Calculated properties

- wurtzite Al0.67Sc0.33N with 12.5% In on the cation sublattice, stress-free, one quasi-random Al26Sc16In6N48 cell: HSE06 (remark: this method missed its lab check) calculated Eg (counting any defect levels) 4.1 eV
- orthorhombic (oIII, Pca2_1) HfO2 with 4.69% of its oxygen sites left vacant without charge compensation, stress-free, Hf32O61 cell: r2SCAN (remark: not checked against measurements) calculated Eg (counting any defect levels) 1.2 eV
- 3.12 cat.% Ca-doped tetragonal HfO2 (P42/nmc) with 1.56% compensating plus 1.56% uncompensated vacancies on the O sites, stress-free, one quasi-random Hf31CaO62 cell: PBEsol (remark: not checked against measurements; the tetragonal cell is distorted, and is tetragonal only on average) calculated Eg (counting any defect levels) 1.4 eV
- rutile-type TiO2 with 1 Zr substituted for Ti per 8 formula units, (101) film clamped to the lattice of RuO2, space group P1: LDA (remark: not checked against measurements; for one orientation of the dopants) calculated Eg 1.9 eV
- P42/nmc tetragonal Hf0.5Zr0.5O2, Mg on 3.12% of cation sites, compensating O vacancies on 1.56% of O sites, clamped to the polar phase's (001) plane at -3% biaxial strain, in its own lowest orientation, one quasi-random Zr16Hf15MgO63 cell: HSE06 on r2SCAN+rVV10 geometries (remark: not checked against measurements) calculated Eg (counting any defect levels) 5.7 eV
- perovskite-type SrTiO3 with 2 Ga on the Ti sublattice and 1 vacancy on the O sublattice per 8 formula units, lowest arrangement found, stress-free, space group Pmm2: r2SCAN+rVV10 (remark: not checked against measurements; its symmetry isn't settled) calculated Eg 2.2 eV
- rock-salt polymorph of MgO, (111) film clamped to the lattice of VN, space group R-3m: DD-PBE0 on r2SCAN+rVV10 geometries (remark: not checked against measurements) calculated Eg 8.5 eV
- Nd-doped polar orthorhombic ZrO2 (Pca2₁) with Nd on 6.25% of cation sites and charge-compensating vacancies on 1.56% of O sites, stress-free, one quasi-random Zr30Nd2O63 cell: PBEsol (remark: not checked against measurements; 4f levels left out) calculated Eg (counting any defect levels) 3.3 eV